Computed values

Formula; Symmetry; Case; Theory; Result
trigonal Ge2Ga2Te5; P-3m1, trigonal; -2.4% biaxial strain in the (0001) plane; rev-vdW-DF2; mean in-plane stress (negative in compression) -1.980 GPa
rhombohedral Y2Ni3SbCl; R3m, rhombohedral; -; MACE-MPA-0 (machine-learned potential); enthalpy of formation -0.6 eV atom⁻¹